First-principles data

Crystal & Case & Theory & Remark & Voronoi spin population of the atom [electrons] \\
\hline
diamond cubic silicon & $\mathrm{Ca_{i}}$ center, charge +1, spin 1/2, about C3v symmetry, nucleus: Si with 4 Si at 2.35 to 2.36 Å, 5.98 Å from the atom with the most spin, mean of 3 alike & DD-PBE0 on HSE06 geometries & probably depends on the cell's size & 0.006 \\